DFT results

With DFT-HSE06, we obtain for a Bi(Cu) center in BiCuO2 (P2_1/m, No. 11) (remark: further charges may be stable) an E(2+/+) - E_VBM of 1.78 eV, an E_CBM - E(2+/+) of 0.05 eV, an E(+/0) - E_VBM of 1.82 eV and an E_CBM - E(+/0) of 0.01 eV.
Calculations on the (101) facet of ordered AlSb0.5As0.5 (I-42d, No. 122) (top layer half a layer of Al, then As) with r2SCAN+rVV10 yield a surface formation energy of 1.2 J m-2.
Calculations on a dilute Al dopant in B12Y (Fm-3m, No. 225) with DFT-r2SCAN (remark: it replaces Y; with a chemical potential of -3.45 eV for the replaced atom) yield a dissolution energy from the elemental solute of 2.36 eV.
With r2SCAN with HSE06 band edges, we obtain for a Zn(Ba) center in Ba2N2Zn (I4/mmm, No. 139) (in the growth environment that most promotes this defect) an energy of formation for net charge +2 with the electron chemical potential at the VBM of 1.98 eV, an energy of formation for net charge +1 with the electron chemical potential at the VBM of 2.61 eV and an energy of formation for net charge 0 with the electron chemical potential at the VBM of 2.27 eV.
Calculations on a K(Ba) center in BaGaNdO4 (P2_12_12_1, No. 19) with r2SCAN with HSE06 band edges yield a photoluminescence linewidth at 300 K for recombination of a conduction-band electron with the defect in charge state 0 of 0.70 eV.
Calculations on a H(i) center in Ag3S4Ta (P-43m, No. 215) with r2SCAN+rVV10 with HSE06 band edges (remark: further charges may be stable) yield an E(+/-) - E_VBM of 1.45 eV and an E_CBM - E(+/-) of 1.33 eV.
Calculations on the (001) surface of Bi3SbTe6 (P21/m) (ending in Te over Bi and Te) with r2SCAN+rVV10 yield a mean surface excess energy per unit area of 0.26 J m-2 and an average isotropic surface stress (positive = tensile) of 0.3 N/m.
Calculations on the (210) facet of O5Pr2Ti (Pnma, No. 62) (top layer 3 O, then 2 O, from the bulk band edges) with DFT-r2SCAN (remark: 4f levels left out) yield an ionization potential (IP) of 6.2 eV.
Calculations on the (100) facet of FSbSe2Sr (P4/nmm, No. 129) (top layer FSbSe2Sr, then FSbSe2Sr) with r2SCAN+rVV10 yield a surface formation energy of 0.6 J m-2.
With r2SCAN with HSE06 band edges, we obtain for V on Be's site in Be2C (Fm-3m) a photoluminescence linewidth at 300 K for recombination of a conduction-band electron with the defect in charge state +2 of 0.53 eV.
With DFT-r2SCAN, we obtain for the (110) facet of Mg (I4/mmm, No. 139) (top layer Mg, then Mg) an isotropic surface stress f (tensile positive) of 1.0 N/m.
Calculations on a dilute Al dopant in beta-Sn with DFT-r2SCAN (remark: it replaces Sn) yield a dissolution energy from the elemental solute of 0.38 eV, a relaxation volume ΔV_rel of -9.7 Å³ per solute atom and a strongest impurity–vacancy binding energy (vacancy on a neighbouring site) of -0.07 eV.
With DFT-r2SCAN, we obtain for the (001) facet of Ba2F2O2Pd (I4/mmm, No. 139) (top layer half a layer of F, then Ba) a surface formation energy of 0.6 J m-2.
With DFT-HSE06, we obtain for S(O)-N(i) in monoclinic HfO2 (remark: S_O–N_i(0) can rearrange into a lower defect; S_O–N_i can rearrange into a lower defect; N_i can rearrange into a lower defect; a level of S_O–N_i may be missing) a complex binding energy for neutral defects (energy cost of separating the pair) of 0.36 eV.
Calculations on the (111) surface of C15 CaNi2 (Fd-3m) (ending in half a plane of Ni over Ca) with DFT-r2SCAN yield a surface formation energy of 1.2 J m-2.
Calculations on a neutral Sn vacancy in SnP3 (R-3m) (Sn-rich) with DFT-r2SCAN yield an unrelaxed formation energy E_f of 1.16 eV.
Calculations on the (001) facet of C26H36Cd2N2S6 (P-1, No. 2) (top layer S (out of CS), then H, CdH2 (out of CdCH6), C, 2 C, C, HS, 2 C, 2 C, HS, H, C, 2 C, C, CdCH6, H, CS and CNH2 and, on the other side, top layer H, then CH4 (out of CdCH6), C (out of CS) and CNH2) with r2SCAN+rVV10 yield a mean surface excess energy per unit area of 0.28 J m-2, an energy of filled surface states above the top of the valence band of 0.57 eV, a depth of empty surface states below the conduction band minimum of 0.42 eV and an average isotropic surface stress (positive = tensile) of 0.1 N/m.
With DFT-r2SCAN, we obtain for the (210) surface of B20 RhSi (P213) (ending in Si over Si) a surface formation energy of 1.7 J m-2.
Calculations on C3HF6KO4S2 (C2/c, No. 15) with DFT-HSE06 yield a calculated 1L band gap of 6.66 eV.
With DFT-r2SCAN, we obtain for the (111) facet of Ag3F8Se (C222, No. 21) (top layer F, then F) a workfunction of 7.2 eV.
With r2SCAN+rVV10, we obtain for the (001) facet of NaBr·2H2O (P2_1/c, No. 14) (top layer H, then H, O, H (out of BrHO), H, BrO (out of BrHO) and Na) a surface formation energy of 0.4 J m-2.
Calculations on a V(I)^{0} center in rock salt IK (neutral, unpaired electrons: 1) with RPA+ on HSE06's orbitals (remark: this method missed its lab check) yield an energy of formation taking half the total energy of an isolated I2 molecule as the reference of 4.20 eV.
With r2SCAN with HSE06 band edges, we obtain for an Al(Mg) center in Mg3N2 (Ia-3, No. 206) an E(+/0) - E_VBM of 2.72 eV and an E_CBM - E(+/0) of 0.03 eV.
With r2SCAN+rVV10 with HSE06 band edges, we obtain for a F(Se) center in AgAlSeTe (I2_12_12_1, No. 24) an E(+/-) - E_VBM of 1.30 eV and an E_CBM - E(+/-) of 0.77 eV.